Computed values

| Formula | Symmetry | Case | Functional | Remark | Result |
|---|---|---|---|---|---|
| Sb4Se3S3 | Pmc21, No. 26 | Cl_i | r²SCAN+rVV10, against HSE06's band edges | - | donor level below the CBM 0.57 eV; defect acceptor level above the valence band edge 0.92 eV; deepest defect transition level, from the nearer of the VBM and CBM 0.57 eV |
| AlFe5Si4 | P4/mmm, No. 123 | Zn_i | r2SCAN meta-GGA | - | voltage for inserting one zinc atom -3.46 V; lattice volume expansion due to a single zinc interstitial 25.1 Å^3; Δμ_tot of the cell upon incorporation of a single Zn atom 1.02 μB |
| SnZr2Y | Cmcm, No. 63 | - | r²SCAN, for its lowest face | - | specific surface energy 0.80 J/m2; electron work function 2.90 eV |
| Mg4Sb2O9 | P-3c1 | - | r²SCAN+rVV10 | - | ρ 5.02 g/cc; cohesive energy 5.00 eV per atom |
| MgMnTe2 | P-4m2 | - | r²SCAN+U | - | bulk modulus B0 38 GPa |
| HfSrAs2 | R-3m, No. 166 | - | r2SCAN meta-GGA | - | bulk modulus B0 74 GPa |
| HgMg11La | C2/m, No. 12 | - | BEEF-vdW | - | ΔHf -0.1 eV per atom |
| Zr3Al | Pm-3m | (111) surface | r2SCAN meta-GGA | on (111), next to Zr | activation barrier Ea for H2O(ads) dissociation calculated with the r2SCAN functional 0.15 eV; r2SCAN TS energy for H2O dissociation relative to the gas-phase molecule and clean surface -0.7 eV |
| ZnYRbS3 | Cmcm, No. 63 | - | r²SCAN+rVV10 | - | smallest vertical gap to the next band up among states near the conduction band edge 0.27 eV; smallest principal value of the conduction-band effective mass tensor 0.33 m_0; heaviest principal electron mass 1.56 m_0; magnitude of the exchange splitting of the conduction band edge 0.00 eV; energy of the next band above the CBM at the same k-point, relative to the CBM 0.51 eV; minimum energy spacing between the highest and second-highest valence bands near the band edge 0.00 eV |
| MnNi7Mg24O32 | Pm-3m, No. 221 | - | r²SCAN+U | - | ρ 4.36 g/cc; energy relative to the most stable decomposition products 2 meV per atom |
| W2SnO8 | P2/c, No. 13 | (1 0 0) slab | r2SCAN meta-GGA | - | specific surface energy 0.5 J/m2 |
| YNbN2 | P63/mmc | - | r2SCAN meta-GGA | - | bulk modulus B0 246 GPa |
| BiPtSe | P213 | (110) surface | r2SCAN meta-GGA | - | vacuum work function 4.9 eV |
| Bi2Sb2S3 | R-3m, No. 166 | - | r²SCAN+rVV10 | - | ΔHf -0.3 eV per atom |
| NiMgO2 | R-3m, No. 166 | - | r²SCAN+U | - | ρ 5.18 g/cc; energy relative to the most stable decomposition products 10 meV per atom |
| Al3Ga2CuEr3 | P-62m, No. 189 | - | r2SCAN meta-GGA | - | G 64 GPa; modulus of elasticity 156 GPa |
| anatase-type tantalum oxynitride | - | - | r2SCAN meta-GGA | - | G 73 GPa; modulus of elasticity 198 GPa |
| Bi4Ga4CdS | R3m, No. 160 | - | r²SCAN+rVV10 | - | bulk modulus B0 47 GPa |
| α-calcium zinc phosphate | - | - | r2SCAN meta-GGA | - | ΔHf -2.5 eV per atom |
| Ga4As3P | P-43m, No. 215 | - | r2SCAN meta-GGA | - | ρ 5.02 g/cc; energy relative to the most stable decomposition products 5 meV per atom; cohesive energy 3.38 eV per atom |
| Co2GeO4 | Fd-3m | - | r2SCAN meta-GGA | - | cell volume per atom 10 A^3/atom |
| ZnGeAsP | I212121, No. 24 | - | QSGW with the vertex | - | Eg (QSGW with vertex corrections) 1.69 eV; minimum direct band gap from QSGW with vertex corrections 1.69 eV |
| GdK3Br3Cl3 | R3, No. 146 | - | HSE06 hybrid DFT | - | calculated minimum vertical gap between the valence and conduction bands 6.00 eV; calculated SOC-corrected band gap 5.69 eV |
| InTi9Sc8B36 | R-3m, No. 166 | (10-11) slab | r2SCAN meta-GGA | - | specific surface energy 3.1 J/m2 |